Cd5Mg3S8 [#160] by GGA-PBEsol => softest optical mode frequency at q = 0 (negative if unstable) 21.74 cm⁻¹, directionally averaged lattice thermal conductivity κL at room temperature 8.727 W m-1 K-1, κL perpendicular to c at room temperature 10.03 W m-1 K-1, Tr(κL)/3 at room temperature with zero isotopic mass variance 9.003 W m-1 K-1
nickel disulfide [#205], in the unit cell of AgS2 by r²SCAN => magnetic moment 0.7 μ_B/atom